DFT results

NiPdRh4S8 (F-43m), -1.2% biaxial strain in the (001) plane / DFT-PBE / crystallographic density Dx 5.857 g/cc / mean NN distance 2.295 Å / shortest Rh nearest-neighbour distance 2.360 Å / distance from rhodium to the furthest atom in its first coordination sphere 2.400 Å / out-of-plane strain normal to (001) 1.421 %